La2Co4GaAl (P-3m1) | r²SCAN | plasma energy ħω_p: 3.81 eV | rms electron group velocity at EF: 4.40 ×10⁵ m/s | product of electrical resistivity ρ and carrier mean free path λ: 16.8 ×10⁻¹⁶ Ω m² | minimum unscreened plasma frequency: 3.26 eV | Drude plasma energy (maximum over directions): 4.06 eV | resistivity scaling figure of merit ρλ for the best axis: 15.6 ×10⁻¹⁶ Ω m²
TaRu2Si (I4/mmm) | r²SCAN | dNN(Ru–Si): 2.65 Å | dNN(Ru–Ta): 2.65 Å
FeCo6Ni5 (Immm) | r²SCAN | E_form: 0.0 eV atom⁻¹
Ti4CN3 (Pm-3m) | r²SCAN | R(450 nm): 25 % | R(550 nm): 29 % | R(633 nm): 56 % | R(650 nm): 60 %